First-principles data

We ran DFT-r2SCAN on a (01-12) slab of Hf3O [R-3c, rhombohedral] and found that its work function is 3.75 eV.